MACE-MPA-0 (machine-learned potential) run on scheelite-type LiBiF4, (001) surface, 8.4 Å film finished: γ_surf = 0.5 J m⁻²
EAM (force field) run on Pt6Ni5Al in C2/m, (100) surface, 6.5 Å film finished: γ_surf = 2.4 J m⁻²
DFT-HSE06 run on CaInClBr2 in Cmcm, (100) surface, 8.5 Å film finished: γ_surf = 0.2 J m⁻²
r2SCAN+SOC run on Hf5Zr2N2 in C2/m, (010) surface, 8.8 Å film (remark: doubtful: it includes the strain energy of another functional's geometry) finished: γ_surf = 1.7 J m⁻²
DFT-PBEsol run on AlSiP3 in Pnma, (001) surface, 9.1 Å film finished: γ_surf = 0.8 J m⁻²
DFT-PBEsol run on Nb2Ru3Al in P4/mmm, (110) surface, 8.8 Å film finished: γ_surf = 2.3 J m⁻²
WC run on CaBi2O4 in C2/m, (001) surface, 12.2 Å film (remark: doubtful: it includes the strain energy of another functional's geometry) finished: γ_surf = 0.3 J m⁻²
SevenNet-0 (machine-learned potential) run on Co2NiCu in R3m, (11-20) surface, 3.7 Å film finished: γ_surf = 2.2 J m⁻²
DFT-HSE06 run on Ba2SnBi2 in Immm, (001) surface, 5.1 Å film (remark: doubtful: it includes the strain energy of another functional's geometry) finished: γ_surf = 0.7 J m⁻²
PET-OMat-S (machine-learned potential) run on Ir2Pt in Cmcm, (001) surface, 9.6 Å film finished: γ_surf = 2.5 J m⁻²
MACE-MPA-0 (machine-learned potential) run on dinickel silicide (Ni2Si) in Fm-3m, (111) surface, 6.1 Å film finished: γ_surf = 1.4 J m⁻²
DFT-r2SCAN run on YAu2Al2 in I4/mmm, (100) surface, 4.1 Å film finished: γ_surf = 1.4 J m⁻²
DFT (LDA) run on IrCoGe2 in P4/mmm, (110) surface, 4.1 Å film (remark: doubtful: it includes the strain energy of another functional's geometry) finished: γ_surf = 1.4 J m⁻²
PET-MAD-S 1.6 (machine-learned potential) run on CsIrS2 in P6_3/mmc, (11-20) surface, 7.5 Å film finished: γ_surf = 0.7 J m⁻²
r2SCAN+D3(BJ) run on Hf4IrAu in P4/mmm, (110) surface, 9.1 Å film (remark: doubtful: it includes the strain energy of another functional's geometry) finished: γ_surf = 2.3 J m⁻²
MACE-MPA-0+D3(BJ) (machine-learned potential) run on BeCN2 in I-42d, (110) surface, 5.4 Å film finished: γ_surf = 0.3 J m⁻²
EAM (force field) run on Ti5Ta in P-62m, (10-10) surface, 8.7 Å film finished: γ_surf = 1.4 J m⁻²
DFT-r2SCAN run on Sr3PdP4 in Immm, (100) surface, 11.5 Å film finished: γ_surf = 1.0 J m⁻²
DFT-r2SCAN run on Ca6IrAg5 in Cmmm, (100) surface, 7.6 Å film finished: γ_surf = 0.7 J m⁻²
PET-OMAD-S (machine-learned potential) run on Y4CTe2 in C2/m, (001) surface, 21.8 Å film finished: γ_surf = 0.5 J m⁻²
DFT-r2SCAN run on MgHg2Zn2Se5 in I-4m2, (100) surface, 4.2 Å film finished: γ_surf = 0.3 J m⁻²
DFT-HSE06 run on BeHg4Te5 in Cm, (010) surface, 8.9 Å film finished: γ_surf = 0.1 J m⁻²
DFT-PBEsol run on Mg2Nb2O7 in C2/m, (010) surface, 8.7 Å film finished: γ_surf = 0.7 J m⁻²
DFT-HSE06 run on Nb2W5 in R-3m, (10-11) surface, 7.6 Å film (remark: doubtful: it includes the strain energy of another functional's geometry) finished: γ_surf = 3.8 J m⁻²
vdW-DF2 run on CrMn2Ga in P4/mmm, (110) surface, 8.0 Å film (remark: doubtful: it includes the strain energy of another functional's geometry) finished: γ_surf = 1.9 J m⁻²
PET-OMat-S (machine-learned potential) run on La3Ni2Ge2 in Immm, (100) surface, 6.4 Å film finished: γ_surf = 1.0 J m⁻²
DFT-HSE06 run on Cs2ThI6 in P-3m1, (10-10) surface, 21.7 Å film finished: γ_surf = 0.0 J m⁻²
DFT-HSE06 run on Ir3ZnGa2 in P4/mmm, (110) surface, 4.3 Å film (remark: doubtful: it includes the strain energy of another functional's geometry) finished: γ_surf = 2.1 J m⁻²
MACE-MPA-0 (machine-learned potential) run on Pt2CuZn in R-3m, (11-20) surface, 4.1 Å film finished: γ_surf = 1.6 J m⁻²
DFT-PBEsol run on In3AsSb2 in Cmc2_1, (010) surface, 9.3 Å film finished: γ_surf = 0.4 J m⁻²
DFT-r2SCAN run on Cd2SnS2Se in P3m1, (11-20) surface, 5.9 Å film finished: γ_surf = 0.6 J m⁻²
r2SCAN+SOC run on Hf2IrPd in Cmcm, (001) surface, 8.6 Å film (remark: doubtful: it includes the strain energy of another functional's geometry) finished: γ_surf = 1.9 J m⁻²